- 4H-SiC (space group P6₃mc, #186), interstitial nickel, 4H polytype, charge +2, spin 1, about C3v symmetry, nucleus: C with 4 Si at 1.91 to 1.95 Å and 1 Ni at 2.26 Å, 2.26 Å from the atom with the most spin, mean of 3 alike: DD-PBE0 on HSE06 geometries isotropic ¹³C hyperfine coupling a 20.8 MHz, axial ¹³C hyperfine coupling b (A∥ = a + 2b) 5.66 MHz, net spin on the atom (in its Voronoi cell) 0.091 electrons